Simulation summary

Within r2SCAN shifted to the HSE06 gap, Al1 As1 Mg1 O5 (C2/c) is found to have an onset of direct absorption at 1 per μm of 4.78 eV, a calculated onset above band gap of 0.27 eV, an onset of direct absorption at 10 per μm of 6.36 eV, a direct absorption at 589 nm of 0.00 per μm and an efficiency of an ideal solar cell 0.5 μm thick by direct absorption of 0.0 %.
Al3 La4 Si1 (Pmm2) was studied in r2SCAN meta-GGA, where its log moment slope with log volume equals 0.73 and its hydrostatic bulk modulus equals 50.0 GPa.
Within r2SCAN+U, Cu1 F9 K3 Ni2 (C2/m) is found to have a nearest neighbours (Cu–F) of 1.93 Å, a nearest neighbours (Ni–F) of 1.96 Å and a nearest neighbours (K–F) of 2.72 Å.
Within r2SCAN+U, F4 Ge1 Mn1 (Pmn2₁) is found to have a density of 3.80 g/cm³.
Be26 La1 U1 (F432) was studied in r2SCAN meta-GGA, where its site moments (U) equals 2.23 μB.
Co1 Rh1 Sc1 Sn1 (F-43m) was studied in r2SCAN meta-GGA, where its elastic constant (C11) equals 220 GPa, its elastic constant (C12) equals 112 GPa and its elastic constant (C44) equals 91.1 GPa.
Within r2SCAN meta-GGA, barium carbonate (BaCO₃) (C2/c) is found to have a nearest neighbours (C–O) of 1.28 Å and a nearest neighbours (Ba–O) of 2.67 Å.
Within r2SCAN meta-GGA, Ag2 La1 Pt1 (Cmcm) is found to have an elastic constant (C44) of 28.0 GPa, an elastic constant (C55) of 37.6 GPa and an elastic constant (C66) of 22.7 GPa.
Within r2SCAN+U, NiNb2Te2O10 (P-1) is found to have a quadrupole coupling size (Nb) of 61.3 MHz, a highest NQR line (Nb) of 9.78 MHz, a field gradient Vzz (Te) of -50.4 ×10²¹ V/m² and a field gradient's asymmetry (Te) of 0.25.
Within r2SCAN meta-GGA, Cr1 Fe1 Mn1 Sb1 (F-43m) is found to have a calculated whole band gap of the insulating spin of 0.41 eV.
Within r2SCAN+rVV10, Cr1 Mn3 S8 (R-3m) is found to have a states at the Fermi level per eV per atom of its element (Mn 3d) of 0.063, a states at the Fermi level per eV per atom of its element (Cr 3d) of 0.45 and a states at the Fermi level per eV per atom of its element (S 3p) of 0.28.
Within r2SCAN meta-GGA, In1 Rh8 (I4/mmm) is found to have a states at the Fermi level of 1.38 per eV per atom.